Formula	Symmetry	System	Functional	Remark	Result
transition state of the gas-phase reaction Ru(C2H5)Cp(CO)2 + cyclo[NHSiH2NHSiH2] → Ru(cyclo[NSiH2NHSiH2])Cp(CO)2 + C2H6	-	singlet path; second reactant: a molecular model of a silazane ring of two Si; surface modeled: silicon nitride	ωB97X-D3(BJ)	-	r(Ru–C) for the bond being broken 2.29 Å; Mayer bond order of the breaking Ru–C bond 0.58; r(H–N) for the bond being broken 1.43 Å; Mayer bond order of the breaking H–N bond 0.23; length of the developing ruthenium–nitrogen bond 2.11 Å; Ru–N Mayer bond order (forming bond) 0.39
an isolated pair of neutral O and Tl atoms	-	lowest electronic state found, the interaction energy over the bare nuclei's repulsion	scalar-relativistic r2SCAN	not checked against measurements; lacks spin-orbit coupling, which matters here	screening function at r = 0.8 Å 0.0168; screening function at r = 0.9 Å 0.0116; screening function at r = 1 Å 0.00791; screening function at r = 1.1 Å 0.00526; screening function at r = 1.2 Å 0.00333; screening function at r = 1.3 Å 0.00196
WOCl4(ads) on Si0.5Ge0.5(100)-(2×1)-H, with two H per dimer, one on each atom	-	coverage 0.82 per nm², intact	r2SCAN+rVV10	not checked against measurements; the gap nearly closes, so it's sensitive to the cell and method; one random arrangement of the alloy	ΔE_ads (negative means binding) -0.71 eV
gaseous In(NH2)3⁺	-	doublet, cation of: triamidoindium	ωB97X-D3(BJ)	-	energy of zero-point vibrations 2.007 eV
amorphous Si2N2O with surface coverages of 1.7 nm⁻² for NH2, 3.4 nm⁻² for OH and 3.4 nm⁻² for NH	-	HfCl4 adsorbed on a full inhibitor layer of (dimethylamino)trimethylsilane (bound by SiMe3(NMe2) + H* → SiC3H9* + C2H7N; 2.5 per nm²), less one molecule per cell,, 1.18 nm² cell, gas at 10 Pa	transition-state theory on HSE06-D3(BJ)//r2SCAN+rVV10	not checked against measurements; one patch of a glass that a learned potential made; the slab has a lower form; with estimated vibrations	log10 of the equilibrium fractional coverage by the intact molecule at 250 °C, ignoring reactions -2.8
solute Si(NH2)3-N(SiH3)2 in liquid H2O	-	before any attack on the bond shown by the dash	B3LYP-D4/C-PCM	-	interatomic distance r(Si-N) for the bond to the departing group 1.753 Å
bare (100) face of TiN	-	reaction HfCl4 → HfCl3* + Cl*, 1.16 nm² cell	optB88-vdW//r2SCAN+rVV10	not checked against measurements	reaction energy to the adsorbed products, relative to the separated reactants -1.93 eV
HfZrO4	Pc	W on Hf's site, net spin 1 μB at charge +1 and 2 μB at charge 0	DD-r2SCAN	the host also self-traps holes; such barriers missed their lab check, and real ones can be far lower	Marcus barrier for hole capture in charge state 0 1.89 eV
surface reaction CH3CH(CH)NCHCNC(CH2)CH2* + O* ⟶ CH3CH(C)NCHCNC(CH2)CH2* + OH* on the Ni(111) slab	-	-	rev-vdW-DF2	this method missed its lab check	E_a relative to separately adsorbed reactants 1.33 eV
oxygen vacancy near the Al2O3/GaN(0001) interface	-	2.9 Å into the amorphous Al2O3 from interface 2, the N face, (000-1), of GaN against Al2O3, at a site bonded to 3 Al	r2SCAN	one site in one model; includes a wider rearrangement of the stack; a lower structure may be missing; the same calculation in HSE06 missed its lab check	+2/0 CTL relative to the GaN VBM 1.07 eV
vacant O site in amorphous In–Ga–Zn oxide (In:Ga:Zn = 5:1:6)	-	162-atom sample no. 2	HSE06 (relaxed in HSE06) + transition-state theory with r2SCAN prefactors	a learned potential made the glass; not checked against measurements; corrected for the glass's own relaxation	log10 of the defect diffusion coefficient in cm²/s at 300 °C, with the Fermi level at the CBM and trapping at charge 0 -13.5; log10 of the defect diffusion coefficient in cm²/s at 400 °C, with the Fermi level at the CBM and trapping at charge 0 -11.5
amorphous InGaZnO_x (In/Ga/Zn molar ratio 3/1/1)	-	98 O atoms, defect-free, quenched sample 3	r2SCAN	such values missed their lab check; a learned potential made the glass	mean absolute ¹⁷O quadrupolar coupling constant C_Q over all sites 3.48 MHz; mean abs(C_Q) of ¹⁷O (43 sites, O–metal CN = 3) 4.54 MHz; mean abs(C_Q) of ¹⁷O (53 sites, O–metal CN = 4) 2.60 MHz
Al-doped anatase TiO2 with 2 Al substituting for Ti and 1 oxygen vacancy per 8 formula units	-	lowest arrangement found, (001) film at -2% biaxial strain, space group P1, the ideal anatase cell's axes a ≤ b, single domain at 0 K and fixed strain	r2SCAN+rVV10 with PBEsol's Born charges and ε∞	this method missed its lab check; the anatase cell is partly reconstructed; functionals give different forms of the anatase cell	Tr(ε_static)/3 24.6; static dielectric constant ε_s normal to the film plane 21.2; a-axis static dielectric constant 20.7; b-axis static dielectric constant 31.2; static permittivity parallel to the c axis 21.8
a-HfO2 (6.7 OH/nm²)	-	reaction O-H* + HfI4 → O-HfI3* + HI at a full inhibitor layer of butylphosphonic acid (bound by BuPO3H2 + OH* → PC4H10O3* + H2O; 3.3 per nm²), 1.19 nm² cell, gas at 10 Pa	transition-state theory on optB88-vdW//r2SCAN+rVV10	not checked against measurements; from a constrained structure, not a true saddle; one patch of a glass that a learned potential made; the true top may be higher; with estimated vibrations	log10 k_fwd (k_fwd in s⁻¹, adsorbed reactant) at 250 °C -0.2
CuAl2	I4/mcm	(310) surface, outer planes as cut: Cu2/Al/Al/Al at depths of 0.0/0.3/0.4/1.6 Å, axes: 6.0 × 6.0 × 4.9 Å	RPBE//rev-vdW-DF2	not checked against measurements	surface energy per unit area (at mid-range chemical potentials) 1.34 J/m^2
(CH3)3CN* → CH3C(CH2)(CH3)N* + H* on the Si-terminated tetragonal MoSi2(112) surface	-	-	rev-vdW-DF2	-	TS C···H distance (bond cleavage) 1.47 Å; magnitude of the TS imaginary frequency with the slab atoms held fixed 1356 cm⁻¹; net Bader charge on the adsorbate in the activated complex -1.80 e; zero-point energy contribution to the forward activation barrier -0.17 eV
amorphous InGaZnO_x (In/Ga/Zn molar ratio 1/1/2)	-	O atom (bonded to 3 In; 3.39 Å from the defect) at an O vacancy holding one H (charge -1; as H on metal; the missing O was bonded to 1 In, 1 Ga and 2 Zn; nearest metals Zn at 1.9 Å, Zn at 1.9 Å, In at 2.5 Å, Ga at 2.9 Å and In at 3.4 Å)	HSE06 on r2SCAN geometries	such values missed their lab check; a learned potential made the glass; it may ionize in a larger cell; metals trap two of the electrons, and in HSE06 such forms are almost never as stable as charge +1; includes a lasting rearrangement of the glass	C_Q(¹⁷O) 4.18 MHz
amorphous In-Ga-Zn oxide (In:Ga:Zn = 1:4:1)	-	Ga atom (bonded to 4 O; 3.38 Å from the defect) at an O vacancy holding one H (charge +1; as H on metal; the missing O was bonded to 1 In and 2 Ga; nearest metals Zn at 2.0 Å, In at 2.3 Å, Ga at 2.7 Å, Ga at 3.1 Å and Ga at 3.4 Å)	r2SCAN	not checked against measurements; a learned potential made the glass; includes a lasting rearrangement of the glass; without the cell's charged background, about 0.2 eV higher per unit of positive charge; with the core hole its sign may differ	initial-state Ga 1s core-level binding energy shift relative to the Ga average in the defect-free film 0.30 eV; initial-state gallium 1s core-electron binding energy minus that of the same atom without the defect 0.00 eV
decomposition of surface-bound CH3NH2 to surface-bound CH3NH and hydrogen adatom on Ru(10-15)	-	-	harmonic transition-state theory on r2SCAN+rVV10//rev-vdW-DF2	the same calculation in rev-vdW-DF2 missed its lab check on barriers	log10(k_1/s⁻¹), forward step, T = 200 °C 4.8; log10(k_1/s⁻¹), forward step, T = 300 °C 6.2; log10(k_1/s⁻¹), forward step, T = 400 °C 7.2; log10 k_b (s⁻¹ per site, unit coverages) at 300 °C 0.3; log10 γ at 300 °C, γ = reaction probability per gas-surface collision 0.0
Mg3Co2Ga7	C2/c	r2SCAN structure, axes a < c < b	r2SCAN + spin-orbit coupling + Boltzmann transport with a constant mean free path	the same calculation in r2SCAN missed its lab check; so anisotropic that a polycrystal's value can lie far from the mean	apparent Hall density at T = 295 K based on the magnitude of the average R_H 5.84 ×10²² cm⁻³; Hall mobility μ_H at 295 K per nanometer of mean free path 0.511 cm2/V·s
reaction between H2SO4 and SiF2(OH)(OSiH3) in aqueous solution giving SiF2(OH)(OS(O)2(OH)) and SiH3(OH)	-	undissociated molecules at 1 mol/L in pure water, no explicit solvent	r2SCAN-D4/SMD//B3LYP-D4	checked against only a few measurements	G(products) − G(reactants) at 25 °C 38.1 kJ/mol
reaction between adsorbed Al(CH3CH(CH2)CH3)3Cl and adsorbed RuCl3 that yields adsorbed Al(CH3CH(CH2)CH3)2Cl and adsorbed Ru(CH3CH(CH2)CH3)Cl3 on the Al-terminated (100) surface of RuAl	-	-	RPBE//rev-vdW-DF2	a bond is so stretched that an adsorbate may be little more than its pieces; the barrier may be far too high, as the path may not begin at the reactant's lowest pose; only an estimate, as no saddle converged	E_a relative to separately adsorbed reactants 1.38 eV
amorphous SiO2	-	one H2 molecule, at one cell's bottleneck, in a ring of 9 Si and 9 O atoms, centred 2.6 Å from the nearest atom of the undisturbed glass, closest contact H to O 2.39 Å	rev-vdW-DF2 on r2SCAN+rVV10 geometries	not checked against measurements; a learned potential made the glass; one of the path's saddles is unconfirmed, so the barrier may be too low	percolation barrier for permeation through the glass, measured from the free gas 0.01 eV; overall diffusion barrier along the optimal minimum-energy path (MEP) through the glass, referenced to the lowest-energy site 0.13 eV
aqueous reaction with reactants Cl2 and Ga(OH)2(PH2)(H2O) and products PH2Cl and GaCl(OH)2(H2O)	-	undissociated molecules at 1 mol/L in pure water, no explicit solvent	ωB97M-V/C-PCM//B3LYP-D4	checked against only a few measurements	G(products) − G(reactants) at 25 °C -268.5 kJ/mol
gas-phase dissociative electron attachment e⁻ + InMeBr → InBr + CH3⁻	-	-	r2SCAN-D4//ωB97X-D3(BJ)	not checked against measurements	0 K thermochemical limit for the reaction 0.73 eV
pseudomorphic Au overlayer on bare TiN(111)-Ti	-	3 monolayers	r2SCAN+rVV10	the slab's magnetism may be an artefact	electron work function 5.17 eV; nearest-neighbor distance from the first layer to substrate Ti 2.76 Å; mean Bader charge per first-layer atom -0.58 e; absolute Hirshfeld spin moment per atom of the top layer 0.00 μB; top-layer d-band centroid relative to the Fermi energy -3.50 eV
low-density amorphous InGaZnO4 (5.24 g/cm³)	-	Zn atom (bonded to 4 O; 3.36 Å from the defect) at an O vacancy holding one H (charge -1; as H on metal; the missing O was bonded to 1 In, 1 Ga and 1 Zn; nearest metals Zn at 1.5 Å, Ga at 1.9 Å, In at 2.2 Å, Zn at 2.7 Å and In at 3.1 Å)	HSE06 on r2SCAN geometries	such values missed their lab check; a learned potential made the glass; metals trap two of the electrons, and in HSE06 such forms are almost never as stable as charge +1; the sign means little, as η is near 1	⁶⁷Zn quadrupolar coupling constant C_Q 17.7 MHz
ZnO	P63mc	wurtzite structure, in shear on (10-10) along [0001], other stresses relaxed	r2SCAN	-	lowest phonon frequency at 21% shear strain (small-supercell wavevectors, translational modes excluded, negative if imaginary) 1.76 THz; lowest phonon frequency at 28% shear strain (small-supercell wavevectors, translational modes excluded, negative if imaginary) 1.45 THz
Si3N4	-	struck N lattice atom, β-Si3N4 structure, on a threefold axis, bonded to 3 Si, 182-atom cell at 0 K, kicked along [-0.73 0.22 0.51 1], 40° from pointing at a bonded neighbour, on a line that passes 0.4 Å from the Si atom 4.3 Å ahead, one trajectory after a recoil of 15.7 eV	RPBE on r2SCAN geometries	not checked against measurements	trajectory maximum of E_pot − E_pot(perfect crystal) 11.99 eV
reaction InCl(NH2)(g) → In(NH2)(g) + Cl(g)	-	-	B2GP-PLYP-D3(BJ)//ωB97X-D3(BJ)	not checked against measurements	BDE at 0 K 2.18 eV
B-doped wurtzite GaN with B on 16.7% of cation sites	-	stress-free, one quasi-random Ga40B8N48 cell, single domain	LDA	not checked against measurements	piezoelectric constant e31 -0.28 C/m2; piezoelectric constant e15 -0.26 C/m2; clamped-film piezoelectric coefficient e31,f 0.16 C/m2
an isolated pair of neutral Be and Ni atoms	-	lowest electronic state found, positive if the Ni end is positive	scalar-relativistic r2SCAN	-	dipole moment at R = 0.1 Å -0.36 D; dipole moment at R = 0.125 Å -0.30 D; dipole moment at R = 0.15 Å -0.23 D; dipole moment at R = 0.2 Å -0.19 D; dipole moment at R = 0.25 Å -0.33 D; dipole moment at R = 0.3 Å -0.56 D